DFT results

| crystal | symmetry | system | method | remark | result |
|---|---|---|---|---|---|
| La2ZnIrO6 | P21/c | (010) surface, 11.5 Å film | HSE12s | - | magnetic moment 0.10 μ_B/atom |
| monoclinic Bi3CuO6 | P2/m, #10 | (1 1 0) surface, t_film = 12.6 Å | vdW-DF2 | - | electron affinity (EA) 5.05 eV |
| PtNiO2 | R-3m | - | PBEsol | not the ground state | unit-cell edge length a 2.847 Å; cell parameter along the c axis 17.86 Å; ρ 11.35 g/cc; ⟨dNN⟩ 1.939 Å; shortest interatomic distance 1.929 Å |
| Mg2C | Fm-3m | (111) surface, 15.7 Å film | WC | - | theoretical lowest direct band-gap energy E_dir 0.860 eV |
| rhombohedral ZnNiBe6 | R-3m, #166 | (11-20) surface, t_film = 5.5 Å | PBEsol | - | surface energy γ 1.87 J/m² |
| tetragonal Ga2AsSb | I-42d, #122 | Ge substitutional on As (Ge_As), substitution level 1/8 | SevenNet-l3i5 (machine-learned potential) | - | substitution energy 0.45 eV |
| orthorhombic Al2PAs | Pmn2_1, #31 | (1 0 0) surface, t_film = 3.9 Å | HSE06 | - | surface energy γ 0.68 J/m² |
| tetragonal ZnNiRhHf | I-4m2, #119 | (1 0 0) surface, t_film = 8.1 Å | r²SCAN+rVV10 | - | theoretical band gap 0.00 eV |
| cubic PbNiK2N6O12 | Fm-3, #202 | neutral K-site vacancy (V_K), cell size N_atoms = 44 | r2SCAN | - | total magnetic moment per cell 3 μ_B; maximum local spin moment 1.293 μ_B |
| orthorhombic NbTi2Si6 | C222, #21 | (0 0 1) surface, t_film = 19.7 Å | PBEsol | - | electronic density of states near the Fermi level (within about 0.2 eV) 0.444 states/eV per atom |
| orthorhombic AuZr2B2 | Cmmm, #65 | (1 1 0) surface, t_film = 12.2 Å | PBEsol | - | electronic density of states near the Fermi level (within about 0.2 eV) 0.479 states/eV per atom |
| triclinic silver(I) dichromate | P-1, #2 | - | HSE06 | - | theoretical largest energy gap near the Fermi level 2.466 eV; theoretical occupied-unoccupied gap 2.466 eV |
| gamma titanium aluminide | - | Hg substitutional on Al (Hg_Al), substitution level 1/16 | r2SCAN | - | unit-cell edge length a 2.813 Å; cell parameter along the c axis 4.087 Å; ⟨d⟩ from the doped site to its 12 NNs 2.885 Å; change in average atomic volume 0.677 % |
| Sc5AsSe4 | Immm | - | PBEsol | without LO-TO splitting | highest Γ-point phonon frequency 265 cm-1 |
| monoclinic CoI3 | C2/m, #12 | - | HSE06 | - | theoretical largest energy gap near the Fermi level 1.597 eV; theoretical occupied-unoccupied gap 1.597 eV |
| RbAg3Te2 | C2/m | (110) surface, 13.0 Å film | HSE06 | - | electron affinity (EA) 2.94 eV |
| cubic Ga2PdRu | Fm-3m, #225 | (1 1 0) surface, t_film = 8.5 Å | PBEsol | - | work function 4.87 eV |
| tetragonal RhLaPF | P4/nmm, #129 | (1 0 0) surface, t_film = 7.8 Å | PBEsol+DMFT | - | theoretical band gap 0.00 eV |
| tetragonal Al2InP2As | I-4m2, #119 | (1 0 0) surface, t_film = 6.0 Å | BEEF-vdW | - | E_vac − E_VBM 5.61 eV |
| Mg2Sc6O | Fm-3m | Ni substituting for Mg, 1 in 8 | r²SCAN-L | doubtful: it includes the strain energy of another functional's geometry | substitution energy 0.09 eV |
| monoclinic La2Cl5At | Pm, #6 | neutral At self-interstitial (At_i), cell size N_atoms = 32 | PBEsol | - | total magnetic moment per cell 1 μ_B; maximum local spin moment 0.431 μ_B |
| A15 IrNb<sub>3</sub> | - | Bi-on-Ir substitution, 1 of 8 replaced | optB86b-vdW | - | electronic density of states near the Fermi level (within about 0.4 eV) 0.844 states/eV per atom |
| monoclinic Ag6Pt5 | C2/m, #12 | - | HSE06 | - | theoretical band gap 0.00 eV |
| monoclinic Na2GeSe3 | P2_1/c, #14 | As substitutional on Se (As_Se) (site 2 of 3), substitution level 1/24 | r2SCAN | - | theoretical occupied-unoccupied gap 0.762 eV |
| InGa2AlSb4 | P-42m | neutral Al interstitial, 32-atom cell, from the pure elements | HSE06 | doubtful: it includes the strain energy of another functional's geometry | E_form 2.58 eV |
| tetragonal Co2La2GeSi | P4mm, #99 | - | PBEsol+DMFT | - | largest persistent d-electron local moment in the paramagnet 0.414 μ_B; maximum equal-time d-shell moment 1.460 μ_B; quasiparticle mass renormalization 1.750 |
| rhombohedral ZnBe3TeS3 | R3m, #160 | - | r2SCAN | - | electron effective mass 0.35 m_0 |
| Sb4STe5 | C2/m | sheet, 1 layer | HSE06+D3 | - | cleavage energy Ecl 0.25 J/m² |
| Mg4YPt2 | P42/mnm | In substituting for Mg, 1 in 32 | r²SCAN+SOC | doubtful: it includes the strain energy of another functional's geometry | substitution energy -0.21 eV |
| monoclinic NiRhMg2Sb2 | C2/c, #15 | Si substitutional on Sb (Si_Sb), substitution level 1/8 | OFR2 | doubtful: it includes the strain energy of another functional's geometry | substitution energy 0.11 eV |
| rhombohedral La8P3Se5 | R-3m, #166 | neutral Se-site vacancy (V_Se) (site 2 of 3), cell size N_atoms = 32 | r2SCAN | - | electronic density of states near the Fermi level (within about 0.4 eV) 0.478 states/eV per atom |
| tetragonal Y2MgSe3 | I4/mmm, #139 | - | PBEsol | - | C33 151.4 GPa; C44 29.33 GPa; Voigt-Reuss-Hill Poisson ratio ν_VRH 0.258; vL (polycrystal) 5.024 km/s; aggregate shear-wave velocity VS 2.869 km/s; θD from the mean sound velocity 337.3 K |